Nb2Ni in I4/mcm by DFT-HSE06 => bulk modulus B 209 GPa
Co7Ge in Fm-3m by DFT-HSE06 => atomic volume 11.7 Å³/atom
Br2Cl6I3Sb in P-1, under 3 GPa by DD-RSH-CAM => theoretical minimum direct band gap 2.523 eV
CdIn4MgO8 in F-43m by DFT-PBEsol => bulk modulus B 140 GPa
Na3RbAg2Bi2 in Pm by DFT-r2SCAN (remark: doubtful) => εs 19.4
InO6YZn3 in R3m by DFT-PBEsol => bulk modulus B 124 GPa
Ge2La3SiZn3 in R32 by PET-OMAD-S (machine-learned potential) => Voigt–Reuss–Hill shear modulus 45.55 GPa, E_Hill 113.3 GPa, maximum phonon frequency at Γ (simulation cell) 321.8 cm-1, energy relative to the composition-weighted average of LaZnSi and LaZnGe in their P-6m2 forms -1.850 meV atom⁻¹, Poisson's ratio from the Hill-averaged bulk and shear moduli 0.243, longitudinal wave velocity of the polycrystalline aggregate 4.525 km/s
AsCd2Ge2P3 in C2, under uniaxial strain of +2% in the [100] direction by DFT-PBEsol => elastic strain energy 2.150 meV atom⁻¹, axial stress under uniaxial loading (tensile positive) 1.529 GPa
Zn3AsBrCl2 in Pm by DFT-r2SCAN => atomic volume 25.6 Å³/atom
Cu4NbPt in F-43m, biaxially strained by -0.8% in the (110) plane by DFT-PBEsol => atomic volume 12.6 Å³/atom
L10 MnPt by LDA (VWN) => mean density of states in a window of roughly ±0.4 eV centred on EF 0.630 states/eV per atom, maximum site-projected spin moment 3.556 μB; vs lab value: ordered moment 4.3 μB (for Mn, neutron diffraction)
LaGaZn in C2/m by MACE-MPA-0 (machine-learned potential) => wavenumber of the lowest-lying optical phonon at the Brillouin zone centre (negative if imaginary) 51.48 cm-1
Cd2Co2Ge in P-3m1 by DFT-r2SCAN (remark: without LO-TO splitting) => highest phonon wavenumber at q = 0 (without LO–TO splitting) 262 cm-1
Cu2ScSi2Y in Imm2 by DFT (LDA) (remark: doubtful: it includes the strain energy of another functional's geometry) => E_form -0.66 eV/atom
Al2CS in P-4m2 by DFT-PBEsol => Debye characteristic temperature from elastic data 666.5 K
Cu2GaTi in P4/mmm by DFT-PBEsol => single-crystal elastic constant C13 126.2 GPa, single-crystal elastic constant C33 166.2 GPa, single-crystal elastic constant C44 78.15 GPa, Drude plasma energy ħω_p averaged over directions 4.995 eV, free-carrier plasma energy in the ab plane 4.272 eV, free-carrier plasma energy in the c direction 6.192 eV